{"formula": "CuInSSe", "sg": "Cc", "xc": "PBE", "B0 [GPa]": 59}